{"compound": "Mo atom inserted into amorphous Na₂Si₂O₅", "system": "defect charge 0, energetically preferred site of each cell, arithmetic mean over cells", "method": "DD-PBE0 on r²SCAN geometries", "remark": "not checked against measurements; a learned potential made the glass; this method may prefer other sites", "solution energy (atomic Mo reference) [eV]": -1.09}
{"compound": "Ni₂Si", "space_group": "Pnma, No. 62", "system": "interstitial W atom (Wᵢ)", "method": "r2SCAN", "remark": "not checked against measurements; it pushes an atom of Ni off its site", "E_sol(W) vs. bulk W [eV]": 4.40}
{"compound": "one Au interstitial in FSG (SiOF) with 7% F", "system": "defect charge +3, EF at mid-gap, mean over cells (lowest-energy site in each)", "method": "HSE06 on r²SCAN geometries", "remark": "not checked against measurements; the glass is a bond-switching model; charge or spin leaves the guest in some cells; an electronic state is unsure; this method may prefer other sites", "solution energy (atomic Au reference) [eV]": 9.04}
{"compound": "TiSi", "space_group": "Pnma, No. 62", "system": "Si-site In (InSi), Δμi ≤ 0 and vacancy E_f ≥ 0 as the only bounds on the rich limits, no limits from other compounds", "method": "optB86b-vdW on r²SCAN geometries", "remark": "not checked against measurements", "In impurity formation energy in the Ti-rich limit, referenced to bulk In [eV]": 0.74, "In impurity formation energy in the Si-rich limit, referenced to bulk In [eV]": 2.28}
{"compound": "MoP", "space_group": "P6̄m2, No. 187", "system": "interstitial Si atom (Siᵢ)", "method": "r2SCAN", "remark": "not checked against measurements", "E_sol(Si) vs. bulk Si [eV]": 4.69}
{"compound": "borosilicate glass with an atomic ratio B:Si = 4:15 (modeled as Si₃₀B₈O₇₂)", "system": "one HF molecule, site of lowest insertion energy in one supercell, nearest atom of the unperturbed glass 2.53 Å from its center, tightest contact H–O 1.62 Å", "method": "PBE0-D3(BJ) on r²SCAN+rVV10 geometries", "remark": "not checked against measurements; the glass is a bond-switching model", "binding energy of the dissolved species in the host (free gas as zero, negative if bound) [eV]": -0.48}
{"compound": "TiB₂", "space_group": "P6/mmm, No. 191", "system": "Ti-site Mg (MgTi), Δμi ≤ 0 and vacancy E_f ≥ 0 as the only bounds on the rich limits, no limits from other compounds", "method": "optB86b-vdW on r²SCAN geometries", "remark": "not checked against measurements; may not be converged with the cell's size", "Mg impurity formation energy in the Ti-rich limit, referenced to bulk Mg [eV]": 3.14, "Mg impurity formation energy in the B-rich limit, referenced to bulk Mg [eV]": -0.15}
{"compound": "Ru₂Al₃", "space_group": "I4/mmm, No. 139", "system": "Ru-site Fe (FeRu)", "method": "RPBE on r²SCAN geometries", "remark": "not checked against measurements", "solution energy of Fe relative to bulk Fe and bulk Ru [eV]": 1.22}
{"compound": "Ni₃Si", "space_group": "Pm3̄m, No. 221", "system": "Ni-site Ga (GaNi)", "method": "optB86b-vdW on r²SCAN geometries", "remark": "not checked against measurements", "solution energy of Ga relative to bulk Ga and bulk Ni [eV]": 0.19}
{"compound": "TaN", "space_group": "P6̄2m, No. 189", "system": "Ta-site Al (AlTa), energetically preferred site among the inequivalent ones", "method": "optB86b-vdW on r²SCAN geometries", "remark": "not checked against measurements; may not be converged with the cell's size", "solution energy of Al relative to bulk Al and bulk Ta [eV]": 1.31}
{"compound": "Na atom inserted into amorphous Pd₈₀Si₂₀", "system": "optimized from starting points in the largest free-volume pockets, avg. over sites", "method": "PBEsol on r²SCAN geometries", "remark": "not checked against measurements; a learned potential made the glass", "E_sol vs. bulk Na [eV]": 0.79, "solution energy at the saddle point of the lowest-barrier hop, relative to bulk Na [eV]": 1.75}
{"compound": "TaSi₂", "space_group": "P6₂22, No. 180", "system": "interstitial H atom (Hᵢ), most favorable position, H surrounded by 2 Si and 2 Ta atoms, with respect to H in gaseous H₂", "method": "r²SCAN+rVV10 on rescaled r²SCAN geometries", "remark": "not checked against measurements", "dissolution energy neglecting zero-point vibrations [eV]": 0.97, "zero-point-corrected dissolution energy (zero-point term from r²SCAN) [eV]": 1.04}
{"compound": "HfB₂", "space_group": "P6/mmm, No. 191", "system": "C at a vacancy trap on the B sublattice, C coordination: 3 B, vacancy E_f included, C ref.: CH₄ with H₂ evolved, B ref.: pure element", "method": "RPBE on rescaled r²SCAN geometries", "remark": "not checked against measurements", "dissolution energy neglecting zero-point vibrations [eV]": 3.45, "zero-point-corrected dissolution energy (zero-point term from r²SCAN) [eV]": 2.90}
{"compound": "ZrC", "space_group": "Fm3̄m, No. 225", "system": "Zr-site Pt (PtZr)", "method": "PBEsol on r²SCAN geometries", "remark": "not checked against measurements", "solution energy of Pt relative to bulk Pt and bulk Zr [eV]": 5.01}
{"compound": "Ir atom inserted into amorphous SrTiO₃", "system": "defect charge +1, EF at mid-gap, mean over cells (lowest-energy site in each)", "method": "HSE06 on r²SCAN geometries", "remark": "not checked against measurements; a learned potential made the glass", "solution energy (atomic Ir reference) [eV]": -4.57}
{"compound": "Co atom inserted into amorphous Sc₂O₃", "system": "defect charge +3, EF at mid-gap, mean over cells (lowest-energy site in each)", "method": "HSE06 on r²SCAN geometries", "remark": "not checked against measurements; a learned potential made the glass", "solution energy (atomic Co reference) [eV]": -2.31}
{"compound": "CoTi", "space_group": "Pm3̄m, No. 221", "system": "C at a vacancy trap on the Co sublattice, C with 2 Co and 4 Ti neighbors, incl. vacancy formation, μ_C from diamond, μ_Co from pure Co", "method": "r²SCAN+rVV10 on rescaled r²SCAN geometries", "remark": "not checked against measurements; run without spin, though r2SCAN and PBEsol would make the crystal ferromagnetic; a site further from the vacancy may bind it more", "dissolution energy neglecting zero-point vibrations [eV]": -0.23}
{"compound": "IrO₂", "space_group": "P4₂/mnm, No. 136", "system": "Ir-site Cr (CrIr), Δμi ≤ 0 and vacancy E_f ≥ 0 as the only bounds on the rich limits, no limits from other compounds", "method": "PBEsol on r²SCAN geometries", "remark": "not checked against measurements", "Cr impurity formation energy in the Ir-rich limit, referenced to bulk Cr [eV]": -3.22, "Cr impurity formation energy in the O-rich limit, referenced to bulk Cr [eV]": -5.88}
{"compound": "ZrN", "space_group": "Fm3̄m, No. 225", "system": "P at a vacancy trap on the Zr sublattice, P coordinated by 1 N, vacancy formation energy included, P referenced to P2 gas and removed Zr to elemental Zr", "method": "r²SCAN+rVV10 on rescaled r²SCAN geometries", "remark": "not checked against measurements", "dissolution energy neglecting zero-point vibrations [eV]": 4.63, "zero-point-corrected dissolution energy (zero-point term from r²SCAN) [eV]": 4.66}
{"compound": "HfN", "space_group": "Fm3̄m, No. 225", "system": "Hf-site Os (OsHf), Δμi ≤ 0 and vacancy E_f ≥ 0 as the only bounds on the rich limits, no limits from other compounds", "method": "r2SCAN", "remark": "not checked against measurements", "Os impurity formation energy in the Hf-rich limit, referenced to bulk Os [eV]": 5.00, "Os impurity formation energy in the N-rich limit, referenced to bulk Os [eV]": 4.12}
{"compound": "interstitially incorporated Ir in H-containing amorphous SiOCN (11% H)", "system": "defect charge +2, EF at mid-gap, mean over cells (lowest-energy site in each)", "method": "PBEsol on r²SCAN geometries", "remark": "not checked against measurements; the glass is a bond-switching model", "E_sol vs. bulk Ir [eV]": 6.29, "solution energy (atomic Ir reference) [eV]": -2.09}
{"compound": "MoSi₂", "space_group": "I4/mmm, No. 139", "system": "Si-site K (KSi), Δμi ≤ 0 and vacancy E_f ≥ 0 as the only bounds on the rich limits, no limits from other compounds", "method": "r2SCAN", "remark": "not checked against measurements; may not be converged with the cell's size", "K impurity formation energy in the Mo-rich limit, referenced to bulk K [eV]": 5.87, "K impurity formation energy in the Si-rich limit, referenced to bulk K [eV]": 6.57}
{"compound": "Ta atom inserted into amorphous Si₃N₄", "system": "defect charge +2, EF at mid-gap, mean over cells (lowest-energy site in each)", "method": "r2SCAN", "remark": "not checked against measurements; a learned potential made the glass; the guest binds to a flaw of the glass in some cells", "E_sol vs. bulk Ta [eV]": 2.12, "solution energy (atomic Ta reference) [eV]": -5.80}
{"compound": "Pd2Si", "space_group": "P-62m", "system": "Ag on Pd's site, the lowest of the inequivalent sites", "method": "PBEsol on r²SCAN geometries", "remark": "not checked against measurements", "solution energy of Ag relative to bulk Ag and bulk Pd [eV]": 0.96}
{"compound": "IrSi", "space_group": "Pnma", "system": "interstitial Pd", "method": "RPBE on r²SCAN geometries", "remark": "not checked against measurements; it pushes an atom of Ir off its site", "E_sol(Pd) vs. bulk Pd [eV]": 1.60}
{"compound": "Ta₅N₆", "space_group": "P6₃/mcm, No. 193", "system": "O at a vacancy trap on the N sublattice, O adjacent to 5 Ta and 1 N, including the cost of creating the vacancy, H₂O as O source with H₂ as by-product, elemental reservoir for the removed N", "method": "RPBE on rescaled r²SCAN geometries", "remark": "not checked against measurements; the real crystal is probably full of vacancies, unlike this ideal one", "dissolution energy neglecting zero-point vibrations [eV]": 1.23, "zero-point-corrected dissolution energy (zero-point term from r²SCAN) [eV]": 1.02}
{"compound": "Ag atom inserted into amorphous Zr₂Al₂O₇", "system": "defect charge -1, EF at mid-gap, mean over cells (lowest-energy site in each)", "method": "PBEsol on r²SCAN geometries", "remark": "not checked against measurements; a learned potential made the glass; charge or spin leaves the guest in some cells", "E_sol vs. bulk Ag [eV]": 3.85, "solution energy (atomic Ag reference) [eV]": 0.76}
{"compound": "Au atom inserted into amorphous Ru₄₆W₂₈N₂₆", "system": "optimized from starting points in the largest free-volume pockets, avg. over sites", "method": "RPBE on r²SCAN geometries", "remark": "not checked against measurements; a learned potential made the glass; the glass settled further at some sites", "E_sol vs. bulk Au [eV]": 1.24}
{"compound": "Ta4N5", "space_group": "I4/m", "system": "B trapped at a vacancy of N, the lowest of the inequivalent N sites, B next to 5 Ta, including the vacancy's formation, B taken from α-rhombohedral B, removed N referred to the pure element", "method": "PBEsol on rescaled r²SCAN geometries", "remark": "not checked against measurements", "dissolution energy neglecting zero-point vibrations [eV]": 2.55}
{"compound": "an extra Ta atom in amorphous ZrB2", "system": "relaxed from the largest voids, mean over sites", "method": "PBEsol on r²SCAN geometries", "remark": "not checked against measurements; a learned potential made the glass", "E_sol vs. bulk Ta [eV]": 0.27}
{"compound": "an extra Mg atom in amorphous Ta40W35Si25", "system": "relaxed from the largest voids, mean over sites", "method": "PBEsol on r²SCAN geometries", "remark": "not checked against measurements; a learned potential made the glass; the glass settled further at some sites", "E_sol vs. bulk Mg [eV]": 2.00}
{"compound": "Ru atom inserted into amorphous MgAl₂O₄", "system": "defect charge +4, EF at mid-gap, mean over cells (lowest-energy site in each)", "method": "HSE06 on r²SCAN geometries", "remark": "not checked against measurements; a learned potential made the glass", "solution energy (atomic Ru reference) [eV]": 0.32}